First-principles data

PBE+D3(BJ) run on 2H-SnS2 (P-3m1), sheet, 2 layers finished: E_vac − E_VBM = 6.7 eV [experimental value: SnS2 (P-3m1): ionisation energy = 6.44 eV (single crystal, 300 K, slight surface contamination, possible band bending, XPS)]
PBE+SOC run on Ga2AlIn3Se4Te2, 2D slab (remark: doubtful) finished: E_vac − E_VBM = 5.1 eV
WC run on GaInAsBi (R3m), (11-20) slab, d_slab = 6.7 Å finished: E_vac − E_VBM = 4.5 eV
LDA run on ilmenite NaSbO3 (R-3), (11-20) slab, d_slab = 8.0 Å finished: E_vac − E_VBM = 7.2 eV